First-principles data

Q: What does PBEsol give for HfTiNb2Si4 (Pm) (biaxially strained by +0.75% in the (100) plane)?
A: The density of states within about 0.2 eV of the Fermi level is 0.499 states/eV per atom, the energy relative to the unstrained cell is 1.692 meV/atom and the mean in-plane stress, positive in tension is 2.529 GPa.